Compound, Symmetry, Case, Method, Remark, Result
trigonal SrRu2Se6 (strontium ruthenium selenide), P-31m, -, SOGGA11, -, bulk modulus B_0 77 GPa
tetragonal Ba2SrRuS6 (barium strontium ruthenium sulfide), I4/m, -, DFT (PBEsol), -, formation energy -1.22 eV per atom
orthorhombic Mn4VPtC2 (manganese vanadium platinum carbide), Immm, -, mBEEF, -, density of states within about 0.2 eV of the Fermi energy 0.996 states/eV per atom
monoclinic Ir2Sn2SeS, Pc, -, HSE06 hybrid DFT, doubtful, hole conductivity effective mass (directional harmonic mean) 0.351 m0
Hf5Mo4, P-3m1, -, DFT (PBEsol), -, density of states within about 0.2 eV of the Fermi energy 1.156 states/eV per atom; Voigt–Reuss–Hill shear modulus 53.43 GPa; Young's modulus (Voigt–Reuss–Hill average) 143.7 GPa; elastic stiffness constant C11 225.0 GPa; elastic stiffness constant C12 114.9 GPa; elastic stiffness constant C13 117.1 GPa
WMoS3Se, -, "2D sheet, uniaxially strained in-plane by +2%, normal to a shortest lattice vector, remaining dimensions unchanged", mTASK, -, hole conductivity effective mass (directional harmonic mean) 1.837 m0
orthorhombic Pb2SnTi3O9 (lead tin titanium oxide), Cmmm, -, LAK, -, median of the optical transition energies 5.649 eV
trigonal Cs2NaVI6 (cesium sodium vanadium iodide), P-3m1, -, PET-OMat-S (machine-learned potential), -, cell volume per atom 46.6 Å^3/atom
Ba2Mg4GaSn3, P-4m2, +1% uniaxial strain along [001], DFT (PBEsol), -, calculated E_gap 0.00 eV
cubic K2TeBr6, -, "ε = -3% along [001], all other strain components zero", HSE06 hybrid DFT, -, avg. NN distance r_NN 2.934 angstrom; minimum first-shell coordination distance d_min of Br 2.684 angstrom; longest Br bond length in the first coordination shell 2.694 angstrom
tetragonal ordered W1.5Mo1.5Pt, P-4m2, -, LAK, -, density of states within about 0.2 eV of the Fermi energy 0.693 states/eV per atom
Mo2Ru7Co3, Pm, +6.75% shear strain between [100] and [010], r2SCAN meta-GGA, -, total magnetic moment per atom 0.28 μB per atom